Simulation summary

## monoclinic KV6O11 in P2_1
r2SCAN+U results
ratio of bulk modulus to shear modulus: 2.46
longitudinal speed of sound: 7.80 km s⁻¹
v_t: 4.01 km s⁻¹
mean acoustic wave velocity: 4.49 km s⁻¹
characteristic Debye temperature Θ: 608 K
minimum lattice thermal conductivity κ_min: 1.8 W/mK

## Pb6S5 in C2/m
r2SCAN+rVV10 results
remark: metallic, and in good metals electrons carry most of the heat
ratio of bulk modulus to shear modulus: 2.48
longitudinal speed of sound: 3.08 km s⁻¹
v_t: 1.58 km s⁻¹
mean acoustic wave velocity: 1.77 km s⁻¹
characteristic Debye temperature Θ: 175 K
minimum lattice thermal conductivity κ_min: 0.38 W/mK

## Sc4Pd2AuZn in R-3m
DFT (r2SCAN) results
remark: metallic, and in good metals electrons carry most of the heat
ratio of bulk modulus to shear modulus: 2.90
longitudinal speed of sound: 4.62 km s⁻¹
v_t: 2.25 km s⁻¹
mean acoustic wave velocity: 2.53 km s⁻¹
characteristic Debye temperature Θ: 285 K
minimum lattice thermal conductivity κ_min: 0.73 W/mK

## quadruple perovskite NaMn7O12 in Im-3
r2SCAN+U results
remark: metallic, and in good metals electrons carry most of the heat
ratio of bulk modulus to shear modulus: 2.39
longitudinal speed of sound: 7.86 km s⁻¹
v_t: 4.07 km s⁻¹
mean acoustic wave velocity: 4.56 km s⁻¹
characteristic Debye temperature Θ: 634 K
minimum lattice thermal conductivity κ_min: 1.9 W/mK

## Ni3PdGe4 in Pm
DFT (r2SCAN) results
remark: metallic, and in good metals electrons carry most of the heat
ratio of bulk modulus to shear modulus: 2.26
longitudinal speed of sound: 5.23 km s⁻¹
v_t: 2.76 km s⁻¹
mean acoustic wave velocity: 3.08 km s⁻¹
characteristic Debye temperature Θ: 381 K
minimum lattice thermal conductivity κ_min: 1.0 W/mK

## monoclinic Al2Sn2Se5 in C2/m
r2SCAN+rVV10 results
ratio of bulk modulus to shear modulus: 2.80
longitudinal speed of sound: 3.15 km s⁻¹
v_t: 1.55 km s⁻¹
mean acoustic wave velocity: 1.74 km s⁻¹
characteristic Debye temperature Θ: 168 K
minimum lattice thermal conductivity κ_min: 0.37 W/mK

## monoclinic TlNbOBr4 in C2
r2SCAN+rVV10 results
ratio of bulk modulus to shear modulus: 1.49
longitudinal speed of sound: 2.70 km s⁻¹
v_t: 1.61 km s⁻¹
mean acoustic wave velocity: 1.78 km s⁻¹
characteristic Debye temperature Θ: 177 K
minimum lattice thermal conductivity κ_min: 0.37 W/mK

## tetragonal Zr4PdAg in P4/mmm
DFT (r2SCAN) results
remark: metallic, and in good metals electrons carry most of the heat
ratio of bulk modulus to shear modulus: 2.60
longitudinal speed of sound: 4.80 km s⁻¹
v_t: 2.42 km s⁻¹
mean acoustic wave velocity: 2.71 km s⁻¹
characteristic Debye temperature Θ: 294 K
minimum lattice thermal conductivity κ_min: 0.71 W/mK

## orthorhombic CaMgSnAs2 in Cmc2_1
r2SCAN+rVV10 results
ratio of bulk modulus to shear modulus: 1.78
longitudinal speed of sound: 4.24 km s⁻¹
v_t: 2.41 km s⁻¹
mean acoustic wave velocity: 2.67 km s⁻¹
characteristic Debye temperature Θ: 269 K
minimum lattice thermal conductivity κ_min: 0.58 W/mK

## RhAl6Si2 in P-62m
DFT (r2SCAN) results
remark: metallic, and in good metals electrons carry most of the heat
ratio of bulk modulus to shear modulus: 1.56
longitudinal speed of sound: 7.27 km s⁻¹
v_t: 4.27 km s⁻¹
mean acoustic wave velocity: 4.73 km s⁻¹
characteristic Debye temperature Θ: 562 K
minimum lattice thermal conductivity κ_min: 1.4 W/mK

## tetragonal Sc3InAl2 in P4/mmm
DFT (r2SCAN) results
remark: metallic, and in good metals electrons carry most of the heat
ratio of bulk modulus to shear modulus: 1.56
longitudinal speed of sound: 5.92 km s⁻¹
v_t: 3.48 km s⁻¹
mean acoustic wave velocity: 3.86 km s⁻¹
characteristic Debye temperature Θ: 421 K
minimum lattice thermal conductivity κ_min: 0.96 W/mK

## orthorhombic HfPd6Ge in Cmmm
DFT (r2SCAN) results
remark: metallic, and in good metals electrons carry most of the heat
ratio of bulk modulus to shear modulus: 2.90
longitudinal speed of sound: 4.65 km s⁻¹
v_t: 2.26 km s⁻¹
mean acoustic wave velocity: 2.54 km s⁻¹
characteristic Debye temperature Θ: 304 K
minimum lattice thermal conductivity κ_min: 0.83 W/mK